First-principles data

crystal & case & functional & remark & result \\
\hline
reaction Ir(C2H4)(Cp)* → Ir(Cp)* + C2H4* on Ir(100) & - & optB88-vdW//rev-vdW-DF2 & the same calculation in rev-vdW-DF2 missed its lab check; an adsorbate's ring lies on the surface, and has nearly left its metal; close to its periodic image, so may depend on the cell's size & activation energy (E_a) relative to the adsorbed reactant state 1.07 eV \\
the reaction Al(C2H5)3* → Al(C2H5)2* + C2H5* on Al-terminated RuAl(100) precovered with 1.9 chd per nm² & 1.61 nm² cell, chd: 1,3-cyclohexadiene & optB88-vdW//rev-vdW-DF2 & the same calculation in rev-vdW-DF2 missed its lab check on clean surfaces' barriers; the barrier may be too high, as the path starts above the reactants' lowest state & activation energy (E_a) relative to the adsorbed reactant state 0.89 eV; E_TS relative to the gas-phase reactant -0.89 eV \\
the reaction Rh(CH2CHCH2)(CO)2* → Rh(CH2CHCH)(CO)2* + H* on Rh(111) precovered with 2.0 CH2CHCH2 per nm² & 1.01 nm² cell & RPBE//rev-vdW-DF2 & - & activation energy (E_a) relative to the adsorbed reactant state 1.11 eV; E_TS relative to the gas-phase reactant -0.11 eV; ΔE_TS relative to the clean surface (gas-phase reference for both) 0.31 eV \\
the reaction Al(CH3CH(CH2)CH3)3* → Al(CH3CH(CH2)CH3)2* + CH3CH(CH2)CH3* on Al-terminated NiAl(100) & - & RPBE//rev-vdW-DF2 & the reactant is unbound in this method, so this means little; the top lies below the separated reactants or products & activation energy (E_a) relative to the adsorbed reactant state -0.03 eV \\
SiBrI₂(ads) → SiI₂(ads) + Br(ads) on HfSi(210) (Si termination, b < c < a setting) & - & r²SCAN+rVV10//rev-vdW-DF2 & the same calculation in rev-vdW-DF2 missed its lab check; the saddle is mainly another motion than the bond's breaking; further bonds break past the saddle & activation energy (E_a) relative to the adsorbed reactant state 0.08 eV \\
reaction Mo(CH3C(CH2)(CH3)N)((CH3)3CN)(N(CH3)2)2* → Mo((CH3)3CN)(N(CH3)2)2* + CH3C(CH2)(CH3)N* on Mo/Si-terminated tetragonal MoSi2(110) & - & r²SCAN+rVV10//rev-vdW-DF2 & the same calculation in rev-vdW-DF2 missed its lab check; the barrier may be too low, as DFT didn't follow the whole path & activation energy (E_a) relative to the adsorbed reactant state 0.59 eV \\
CH₃OH* → CH₂OH* + H* on Mo(321) precovered with 10.8 F/nm² & 1.11 nm² of surface per periodic cell & rev-vdW-DF2 & this method missed its lab check on clean surfaces' barriers & activation energy (E_a) relative to the adsorbed reactant state 1.09 eV; E_a,rev (from separately adsorbed products) 0.52 eV; E_TS relative to the gas-phase reactant 0.45 eV; ΔE_TS relative to the clean surface (gas-phase reference for both) 0.82 eV \\
the reaction N2H4* → 2 NH2* on Ru(10-15) precovered with 0.6 cymene per nm² & 1.69 nm² cell, cymene: p-cymene & r²SCAN+rVV10//rev-vdW-DF2 & the same calculation in rev-vdW-DF2 missed its lab check on clean surfaces' barriers; the search may have missed a lower arrangement of the layer & activation energy (E_a) relative to the adsorbed reactant state 0.57 eV; E_a,rev (from separately adsorbed products) 3.24 eV \\
elementary step SiH₃N(CH₃)₂* ⟶ N(CH₃)₂* + SiH₃* on TaSi₂(10-12) (Si termination) precovered with 7.9 CH₃O/nm² & 1.53 nm² of surface per periodic cell & rev-vdW-DF2 & this method missed its lab check on clean surfaces' barriers; the surface itself rearranges; the layer rearranges into a lower form than its reference; an adsorbed state may be short-lived; it may split as it lands; the layer has a lower arrangement that the search missed; counts from the reactant's rearranged layer; the top may be too high, as its layer is in a higher form than the reactant's; the search may have missed a lower arrangement of the layer; may include a further rebuilding of the surface; only an estimate, as no saddle converged & activation energy (E_a) relative to the adsorbed reactant state 1.33 eV \\
reaction TiCpCl3* → Ti(cyclo[CCHCHCHCH])Cl3* + H* on Al-terminated γ-TiAl(110) precovered with 5.8 C2H5 per nm² & 1.37 nm² of surface per periodic cell & optB88-vdW//rev-vdW-DF2 & the same calculation in rev-vdW-DF2 missed its lab check on clean surfaces' barriers; the surface itself rearranges; may include a further rebuilding of the surface & activation energy (E_a) relative to the adsorbed reactant state 2.81 eV; E_TS relative to the gas-phase reactant 2.02 eV \\
reaction Cu(dmap)2* → Cu(dmap)* + dmap* on Al-terminated θ-CuAl2(001) precovered with 2.7 C2H5 per nm² & 1.83 nm² cell, dmap: 1-dimethylamino-2-propoxide & RPBE//rev-vdW-DF2 & the surface itself rearranges; an adsorbed state may be short-lived; the saddle has no imaginary mode on a rigid slab & activation energy (E_a) relative to the adsorbed reactant state 0.04 eV \\
reaction AlH(Me-amd)* → AlH* + Me-amd* on Al/Cu-terminated η2-CuAl(001) (axes b < c < a) & Me-amd: N,N'-dimethylacetamidinate & RPBE//rev-vdW-DF2 & - & activation energy (E_a) relative to the adsorbed reactant state 0.71 eV \\
reaction Co(acac)3* → Co(CH3C(O)CHC(CH2)O)(acac)2* + H* on Si-terminated CoSi2(111) precovered with 4.0 CH3 per nm² & 1.49 nm² cell, acac: acetylacetonate & optB88-vdW//rev-vdW-DF2 & the same calculation in rev-vdW-DF2 missed its lab check on clean surfaces' barriers & activation energy (E_a) relative to the adsorbed reactant state 1.44 eV; E_TS relative to the gas-phase reactant 0.38 eV \\
the reaction AlCl2I* → AlCl2* + I* on Al-terminated Ni2Al3(10-11) & - & rev-vdW-DF2 & this method missed its lab check & activation energy (E_a) relative to the adsorbed reactant state 0.27 eV; E_TS relative to the gas-phase reactant -2.44 eV \\
reaction HfH(cyclo[CCHCHCHCH])CpCl* → HfH(cyclo[CCHCHCHCH])(Cp)* + Cl* on Hf/N-terminated HfN(100) & - & RPBE//rev-vdW-DF2 & - & activation energy (E_a) relative to the adsorbed reactant state 0.30 eV \\